Simulation summary

1. AgCsPo [P4/nmm], +1% biaxial strain in the (001) plane: HSE06 calculated band gap 1.03 eV